Calculated properties

[r2SCAN+rVV10] bare Ru(0001), HfCl4 adsorbed on a full inhibitor layer of HCOOH (bound by HCOOH → CHO2* + ½ H2; 7.6 per nm²), 1.57 nm² cell: shortest distance from the molecule's Cl to the surface's Ru = 2.39 Å, shortest distance from the molecule's Hf to an inhibitor's O = 2.24 Å, height of the precursor's Hf above the undisturbed layer's top heavy atom = 1.3 Å, net Bader charge of the adsorbed molecule = 0.03 e